First-principles data

Task: estimate the hybrid DFT (HSE06) result for Hf-on-Ga substitutional defect near the amorphous HfO$_2$/amorphous InGaZnO$_4$ heterointerface (6.1 Å into the amorphous InGaZnO4 from interface 1, at a site bonded to 4 O, Fermi level at the VBM of amorphous InGaZnO4, against hcp Hf and α-Ga) (remark: one site in one model; a hybrid's energy for a metal is a doubtful reference; not checked against measurements).
Answer: formation energy (charge +1) -6.75 eV

Q: What does DFT (r2SCAN) give for interstitial O near the interface of amorphous Al2O3 on amorphous InGaZnO4 (0.5 Å into the amorphous InGaZnO4 from interface 2, bonded to 1 O + 1 Zn at charge +2, bonded to 1 Al + 2 In + 1 Zn at charge -2, Fermi level at the VBM of amorphous InGaZnO4, against O2 molecules) (remark: one site in one model; includes a wider rearrangement of the stack; not converged with the cell's size; its depth differs with its charge; not checked against measurements)?
A: The formation energy (charge -2) is 2.05 eV.

Q: What does optB88-vdW//rev-vdW-DF2 give for COOH(ads) on CO-precovered Ir(111) with a CO areal density of 7.8 × 10^14 cm⁻² (surface cell area 1.03 nm²) (remark: the same calculation in rev-vdW-DF2 missed its lab check on clean surfaces; the layer rearranges into a higher form than its reference, and a lower one may exist)?
A: The formation energy (against H2O(g), CH4(g) and H2(g)) is 1.46 eV and the change in adsorption energy from the clean surface (positive if weaker) is 0.48 eV.

Task: estimate the DFT (r2SCAN) result for an O vacancy near the interface of SiO2 on Si3N4 (model 2) (layer: amorphous SiO$_2$, distance from interface 1: 3.2 Å, bonded atoms: 2 Si, Fermi level: VBM of a-Si$_3$N$_4$, reference: O$_2$ molecules) (remark: one site in one model; not checked against measurements).
Answer: formation energy (charge +2) 6.92 eV, formation energy (charge +1) 7.02 eV, formation energy (charge 0) 5.84 eV and formation energy (charge -1) 9.17 eV

Task: estimate the DFT (r2SCAN) result for V_In near the HfO$_2$/In-terminated InAs(001) interface (6.7 Å into the InAs from interface 2, the lower cation-terminated (001) face of InAs against HfO2, at a site bonded to 4 As, Fermi level at the VBM of InAs, against tetragonal In) (remark: one site in one model; the defect moves or rebonds away from this site; not checked against measurements).
Answer: formation energy (charge +3) 3.01 eV, formation energy (charge +2) 3.30 eV, formation energy (charge +1) 2.75 eV and formation energy (charge 0) 3.30 eV

Q: What does rev-vdW-DF2 give for the CH(O)CHCH$_2$CH$_2$CHCH ring adsorbed on Rh(100) (remark: this method missed its lab check)?
A: The formation energy (against H2O(g), CH4(g) and H2(g)) is 4.75 eV.

Q: What does DFT (r2SCAN) give for interstitial fluorine in amorphous indium gallium oxide (In:Ga = 3:1) (site where it relaxes to a fluoride ion in the -1 charge state, F coordinated to Ga (1.98 Å) and In (2.24 Å), Fermi level at the CBM, relative to ½F$_2$) (remark: a learned potential made the glass; not checked against measurements; one site in one model; includes a lasting rearrangement of the glass)?
A: The formation energy (charge -1) is -2.77 eV.

Task: estimate the HISS result for Zn on Hf's site near the interface of amorphous HfO2 on amorphous InGaZn4O7 (1.0 Å into the amorphous HfO2 from interface 2, at a site bonded to 7 O, Fermi level at the VBM of amorphous InGaZn4O7, against hcp Zn and hcp Hf) (remark: one site in one model; a hybrid's energy for a metal is a doubtful reference; not checked against measurements).
Answer: formation energy (charge 0) 9.86 eV and formation energy (charge -1) 12.70 eV

Q: What does hybrid DFT (HSE06) give for the Hf_Si defect near the orthorhombic Hf$_{0.5}$Zr$_{0.5}$O$_2$(100)/amorphous SiO$_2$ interface (6.0 Å into the amorphous SiO2 from interface 2, at a site bonded to 4 O, Fermi level at the VBM of orthorhombic Hf0.5Zr0.5O2, against hcp Hf and Si) (remark: one site in one model; a hybrid's energy for a metal is a doubtful reference; not checked against measurements)?
A: The formation energy (charge 0) is -0.28 eV.

Task: estimate the HISS result for an O vacancy near the interface of monoclinic ZrO$_2$ with its (001) face on amorphous SiO$_2$ (6.2 Å into the amorphous SiO2 from interface 2, at a site bonded to 2 Si, Fermi level at the VBM of monoclinic ZrO2, against O2 molecules) (remark: one site in one model; not checked against measurements).
Answer: formation energy (charge 0) 6.01 eV

Task: estimate the rev-vdW-DF2 result for CHCHCHCHCCHCH adsorbed on Ni/Si-terminated NiSi(010) (axes b < a < c) (remark: this method missed its lab check).
Answer: formation energy (against CH4(g) and H2(g)) 6.79 eV

Task: estimate the hybrid DFT (HSE06) result for substitutional O at the C site near the interface between SiO$_2$ and the polar faces of 4H-SiC (0.5 Å into the 4H-SiC from interface 1, the Si face, (0001), of 4H-SiC against SiO2, at a site bonded to 4 Si, Fermi level at the VBM of 4H-SiC, against O2 molecules and graphite) (remark: one site in one model; its depth differs with its charge; not checked against measurements).
Answer: formation energy (charge +1) -2.48 eV

Task: estimate the HISS result for N-on-O substitutional defect near the amorphous Al$_2$O$_3$/amorphous In$_3$GaZn$_2$O$_8$ heterointerface (0.1 Å into the amorphous In3GaZn2O8 from interface 1, at a site bonded to 1 Al + 1 Ga + 1 In, Fermi level at the VBM of amorphous In3GaZn2O8, against N2 molecules and O2 molecules) (remark: one site in one model; not checked against measurements).
Answer: formation energy (charge 0) 4.97 eV and formation energy (charge -1) 7.29 eV

Task: estimate the hybrid DFT (HSE06) result for missing O atom near the interface of amorphous HfO$_2$ with amorphous Al$_2$O$_3$ (5.5 Å into the amorphous HfO$_2$ from interface 1, site bonded to 3 Hf, E$_F$ at the VBM of amorphous HfO$_2$, vs. O$_2$ molecules) (remark: one site in one model; not checked against measurements).
Answer: formation energy (charge 0) 6.32 eV

Task: estimate the HISS result for a Ge vacancy near the interface of SiO2 on Ge(001) (0.8 Å into the Ge from interface 1, at a site bonded to 2 Ge + 2 O, Fermi level at the VBM of Ge, against Ge) (remark: one site in one model; a nearby site is lower; a lower state of another sort isn't counted; includes a wider rearrangement of the stack; not converged with the cell's size; not checked against measurements).
Answer: formation energy (charge -2) 4.13 eV

Task: estimate the RPBE//rev-vdW-DF2 result for CH2 adsorbed on Ru(0001) precovered with 0.6 cymene per nm² (1.59 nm² cell, cymene: p-cymene) (remark: the same calculation in rev-vdW-DF2 missed its lab check on clean surfaces).
Answer: formation energy (against CH4(g) and H2(g)) 1.02 eV